Simulation summary

We ran transition-state theory on rev-vdW-DF2//r²SCAN+rVV10 on the reaction MoOCl4 → MoOCl3* + Cl* at a full inhibitor layer of aniline (bound by aniline → C6H6N* + ½ H2; 2.7 per nm²), less one molecule per cell, on bare W(110) surface (1.48 nm² supercell, gas pressure 10 Pa) (remark: not checked against measurements; from a constrained structure, not a true saddle; its electronic state is in doubt; with estimated vibrations) and found that its Arrhenius activation energy of the reaction from the adsorbed state (400 °C) is 0.55 eV, its log10 of the rate constant of the reaction from the adsorbed state in s⁻¹ (400 °C) is 9.1 and its log10 of the forward rate per site in s⁻¹, ignoring the reverse reaction (400 °C) is 4.1.

We ran transition-state theory on r²SCAN+rVV10 on the reaction [C8H17O3P]H* + MoCl5 → [C8H17O3P]MoCl4* + HCl at a full inhibitor layer of octylphosphonic acid (bound by OctPO3H2 → PC8H18O3* + ½ H2; 5.0 per nm²) on bare TiN(100) (1.78 nm² cell, gas at 10 Pa) (remark: not checked against measurements; a higher saddle may lie on the way; the adsorbed precursor is ionized, so this holds only at about one per cell; with estimated vibrations) and found that its Arrhenius activation energy of the reaction from the adsorbed state (400 °C) is 0.83 eV, its log10 of the prefactor of the reaction from the adsorbed state in s⁻¹ (400 °C) is 10.8 and its log10 of the rate constant of the reaction from the adsorbed state in s⁻¹ (400 °C) is 4.6.

We ran transition-state theory on r²SCAN+rVV10 on the reaction C7H18NSi* + H2O → SiMe3(NEt2) + OH* at a full inhibitor layer of (diethylamino)trimethylsilane (bound by SiMe3(NEt2) → SiC7H18N* + ½ H2; 1.9 per nm²) on bare Ru(0001) surface (1.57 nm² supercell, gas pressure 10 Pa) (remark: this method missed its lab check on layers' densities and losses; includes a rearrangement of the surface) and found that its Arrhenius activation energy of the reaction from the adsorbed state (250 °C) is 0.52 eV, its log10 of the prefactor of the reaction from the adsorbed state in s⁻¹ (250 °C) is 11.8 and its log10 of the rate constant of the reaction from the adsorbed state in s⁻¹ (250 °C) is 6.8.

We ran transition-state theory on HSE06-D3(BJ)//r²SCAN+rVV10 on the reaction O-H* + Ru(acac)3 → O-Ru(acac)2* + Hacac (Ru(acac)3 = tris(acetylacetonato)ruthenium) on amorphous HfO₂ with 6.7 OH/nm² (2.39 nm² supercell, gas pressure 10 Pa) (remark: r2SCAN+rVV10 missed its lab check on sticking probabilities; one patch of a glass that a learned potential made) and found that its Arrhenius activation energy of the reaction from the adsorbed state (250 °C) is 1.51 eV, its log10 of the rate constant of the reaction from the adsorbed state in s⁻¹ (250 °C) is -1.7, its log10 of the reverse rate constant in s⁻¹ (250 °C) is 7.3 and its log10 of the reaction probability per collision (250 °C) is -5.8.

We ran transition-state theory on rev-vdW-DF2//r²SCAN+rVV10 on the reaction O-H* + Ru(tmm)(CO)3 → O-Ru(CO)3(tmm·H)* (Ru(tmm)(CO)3 = tricarbonyl(trimethylenemethane)ruthenium) at a full inhibitor layer of (3-aminopropyl)triethoxysilane (bound by APTES + H* → SiC7H18NO2* + C2H6O; 0.7 per nm²) on methylated a-SiO₂ representing SiOCH, with surface densities of 2.8 nm⁻² for Si-CH₃ and 1.4 nm⁻² for OH (1.45 nm² supercell, gas pressure 10 Pa) (remark: not checked against measurements; one patch of a glass that a learned potential made; the slab may have a lower form; with estimated vibrations) and found that its Arrhenius activation energy of the reaction from the adsorbed state (250 °C) is 1.59 eV, its log10 of the rate constant of the reaction from the adsorbed state in s⁻¹ (250 °C) is -2.2, its log10 of the reverse rate constant in s⁻¹ (250 °C) is 4.5 and its log10 of the forward rate per site in s⁻¹, ignoring the reverse reaction (250 °C) is -10.9.

When the reaction Ru(EtCp)2 → C14H17Ru* + H* (by C-H scission; Ru(EtCp)2 = bis(ethylcyclopentadienyl)ruthenium) at a full inhibitor layer of butyltrihydroxysilane (bound by Si(nBu)(OH)3 → SiC4H11O3* + ½ H2; 5.4 per nm²), less one molecule per cell, on bare Cu(111) surface (1.48 nm² supercell, gas pressure 10 Pa) is calculated with transition-state theory on rev-vdW-DF2//r²SCAN+rVV10 (remark: not checked against measurements; a higher saddle may lie on the way; an unconfirmed saddle; the inhibitors move aside, over an unknown barrier; the reference layer relaxed to a lower form; with estimated vibrations), the Arrhenius activation energy of the reaction from the adsorbed state (250 °C) is 2.96 eV, the log10 of the rate constant of the reaction from the adsorbed state in s⁻¹ (250 °C) is -14.6, the log10 of the reverse rate constant in s⁻¹ (250 °C) is 11.5 and the log10 of the reaction probability per collision (250 °C) is -29.3.

We ran transition-state theory on r²SCAN+rVV10 on the reaction O-H* + Ru(EtCp)2 → O-Ru(EtCp)* + EtCpH (Ru(EtCp)2 = bis(ethylcyclopentadienyl)ruthenium) on Si₀.₅Ge₀.₅(100) carrying OH on the Si and H on the Ge of each dimer, alternately on either side of the row (1.22 nm² supercell, gas pressure 10 Pa) (remark: this method missed its lab check on sticking probabilities; one random arrangement of the alloy) and found that its Arrhenius activation energy of the reaction from the adsorbed state (250 °C) is 1.98 eV, its log10 of the prefactor of the reaction from the adsorbed state in s⁻¹ (250 °C) is 11.6, its log10 of the rate constant of the reaction from the adsorbed state in s⁻¹ (250 °C) is -7.5, its log10 of the reverse rate constant in s⁻¹ (250 °C) is 6.9 and its log10 of the reaction probability per collision (250 °C) is -16.6.

When the reaction MoOF3* + H2 → MoHOF2* + HF on amorphous WO₃ with 4.1 OH/nm² (native-oxide model for W) after O-H* + MoOF₄ → O-MoOF₃* + HF (1.46 nm² supercell, gas pressure 10 Pa) is calculated with transition-state theory on rev-vdW-DF2//r²SCAN+rVV10 (remark: not checked against measurements; one patch of a glass that a learned potential made; the precursor's own reaction is doubtful), the Arrhenius activation energy of the reaction from the adsorbed state (250 °C) is 1.35 eV, the log10 of the rate constant of the reaction from the adsorbed state in s⁻¹ (250 °C) is -2.9, the log10 of the reverse rate constant in s⁻¹ (250 °C) is 12.1, the Arrhenius activation energy of desorption of the gaseous product (250 °C) is 0.38 eV, the log10 of the rate constant of desorption of the gaseous product in s⁻¹ (250 °C) is 11.5 and the log10 of the reaction probability per collision (250 °C) is -15.3.

When the reaction Ru(EtCp)2 → C14H17Ru* + H* (by C-H scission; Ru(EtCp)2 = bis(ethylcyclopentadienyl)ruthenium) at a full inhibitor layer of aniline (bound by aniline → C6H6N* + ½ H2; 3.0 per nm²), less one molecule per cell, on bare Rh(111) (0.99 nm² cell, gas at 10 Pa) is calculated with transition-state theory on optB88-vdW//r²SCAN+rVV10 (remark: not checked against measurements; its electronic state is in doubt; r2SCAN+rVV10's magnetism here may be an artefact; with estimated vibrations), the Arrhenius activation energy of the reaction from the adsorbed state (250 °C) is 0.39 eV, the log10 of the rate constant of the reaction from the adsorbed state in s⁻¹ (250 °C) is 9.2, the log10 of the reverse rate constant in s⁻¹ (250 °C) is 8.4 and the log10 of the reaction probability per collision (250 °C) is 0.0.

When the reaction Ru(C5H5)* + H2 → RuH(C5H5)* + H* (with that H on an atom that held the fragment) on β-Si3N4(0001) with 6.0 OH and 6.0 NH per nm², carrying the product of O-H* + RuCp2 → O-Ru(C5H5)* + CpH (1.50 nm² supercell, gas pressure 10 Pa) is calculated with transition-state theory on optB88-vdW//r²SCAN+rVV10 (remark: not checked against measurements; a higher saddle may lie on the way; an unconfirmed saddle; from a constrained structure, not a true saddle; the slab has a lower form), the Arrhenius activation energy of the reaction from the adsorbed state (250 °C) is 1.01 eV, the log10 of the rate constant of the reaction from the adsorbed state in s⁻¹ (250 °C) is 3.0, the log10 of the reverse rate constant in s⁻¹ (250 °C) is 8.7 and the log10 of the forward rate per site in s⁻¹, ignoring the reverse reaction (250 °C) is -3.7.

When the reaction O-H* + Mo(NtBu)2(NMe2)2 → O-Mo(NtBu)2(NMe2)* + HNMe2 (Mo(NtBu)2(NMe2)2 = bis(tert-butylimido)bis(dimethylamido)molybdenum) on OH-terminated wz-CoO(0001), 5.7 bridge-bonded OH per nm², a model for cobalt's native oxide (1.40 nm² supercell, gas pressure 10 Pa) is calculated with transition-state theory on optB88-vdW//r²SCAN+rVV10 (remark: r2SCAN+rVV10 missed its lab check on sticking probabilities; this method nearly closes the oxide's gap), the Arrhenius activation energy of the reaction from the adsorbed state (250 °C) is 0.14 eV, the log10 of the rate constant of the reaction from the adsorbed state in s⁻¹ (250 °C) is 11.6, the log10 of the reverse rate constant in s⁻¹ (250 °C) is 4.8 and the log10 of the reaction probability per collision (250 °C) is 0.0.

When the reaction O-H* + Ru(EtCp)2 → O-Ru(EtCp)* + EtCpH (Ru(EtCp)2 = bis(ethylcyclopentadienyl)ruthenium) at a full inhibitor layer of aniline (bound by aniline + OH* → C6H6N* + H2O; 4.9 per nm²), less one molecule per cell, on OH-terminated wurtzite ZnO(0001) with a bridging hydroxyl density of 5.6 nm⁻² (1.44 nm² supercell, gas pressure 10 Pa) is calculated with transition-state theory on optB88-vdW//r²SCAN+rVV10 (remark: not checked against measurements; from a constrained structure, not a true saddle; the polar slab has an unscreened field; with estimated vibrations), the Arrhenius activation energy of the reaction from the adsorbed state (250 °C) is 5.52 eV, the log10 of the rate constant of the reaction from the adsorbed state in s⁻¹ (250 °C) is -40.2 and the log10 of the reaction probability per collision (250 °C) is -51.0.

When the reaction C4H10O3P* + H2 → BuPO3H2 + H* at a full inhibitor layer of butylphosphonic acid (bound by BuPO3H2 → PC4H10O3* + H*; 3.8 per nm²) on bare (001) face of TiSi₂ in the C54 structure (Strukturbericht notation) (1.57 nm² supercell, gas pressure 10 Pa) is calculated with transition-state theory on r²SCAN+rVV10 (remark: this method missed its lab check on layers' densities and losses; a higher saddle may lie on the way; may be too slow, as its settled product isn't used; the slab has a lower form), the Arrhenius activation energy of the reaction from the adsorbed state (250 °C) is 0.79 eV, the log10 of the prefactor of the reaction from the adsorbed state in s⁻¹ (250 °C) is 11.9, the log10 of the rate constant of the reaction from the adsorbed state in s⁻¹ (250 °C) is 4.3, the log10 of the reverse rate constant in s⁻¹ (250 °C) is 12.3 and the log10 of the reaction probability per collision (250 °C) is -31.1.

We ran transition-state theory on optB88-vdW//r²SCAN+rVV10 on the reaction Si-H* + MoO2(acac)2 → Si-(MoO2(acac)2·H)* (MoO2(acac)2 = bis(acetylacetonato)dioxomolybdenum) on Si(100)-(2×1) with two H per dimer, one on each dimer atom (2.36 nm² supercell, gas pressure 10 Pa) (remark: r2SCAN+rVV10 missed its lab check on sticking probabilities; a spin crossing wasn't calculated; the path was followed in a higher electronic state) and found that its Arrhenius activation energy of the reaction from the adsorbed state (250 °C) is 0.98 eV, its log10 of the rate constant of the reaction from the adsorbed state in s⁻¹ (250 °C) is 2.4, its log10 of the reverse rate constant in s⁻¹ (250 °C) is -0.5 and its log10 of the reaction probability per collision (250 °C) is -6.8.

When the reaction MoO2Cl2 → MoO2Cl* + Cl* at a full inhibitor layer of butanethiol (bound by BuSH → C4H9S* + H*; 3.6 per nm²), less one molecule per cell, on adsorbate-free (111) surface of CoSi₂ whose outermost trilayer is Si-Co-Si (1.10 nm² supercell, gas pressure 10 Pa) is calculated with transition-state theory on rev-vdW-DF2//r²SCAN+rVV10 (remark: not checked against measurements; with estimated vibrations), the Arrhenius activation energy of the reaction from the adsorbed state (400 °C) is 0.35 eV, the log10 of the rate constant of the reaction from the adsorbed state in s⁻¹ (400 °C) is 10.6, the log10 of the reverse rate constant in s⁻¹ (400 °C) is 12.1 and the log10 of the forward rate per site in s⁻¹, ignoring the reverse reaction (400 °C) is 4.2.

We ran transition-state theory on r²SCAN+rVV10 on the reaction Mo(CO)6 → Mo(CO)6* (between the inhibitors) at a full inhibitor layer of iodoethane (bound by EtI → C2H5* + I*; 2.6 per nm²) on bare Mo(110) surface (1.54 nm² supercell, gas pressure 10 Pa) (remark: not checked against measurements; from a constrained structure, not a true saddle; the inhibitors move aside, over an unknown barrier; the top is only an upper limit; the top may be a constrained point on the way into the layer; with estimated vibrations) and found that its Arrhenius activation energy of the reaction from the adsorbed state (250 °C) is 0.27 eV, its log10 of the prefactor of the reaction from the adsorbed state in s⁻¹ (250 °C) is 13.5, its log10 of the rate constant of the reaction from the adsorbed state in s⁻¹ (250 °C) is 10.8, its log10 of the reverse rate constant in s⁻¹ (250 °C) is -9.7 and its log10 of the reaction probability per collision (250 °C) is -3.3.